| compound | space group | functional | calculated band gap [eV] |
|---|---|---|---|
| orthorhombic Ga2 Ge1 O5 | Pnnm, #58 | GW (G0W0@r²SCAN) | 5.38 |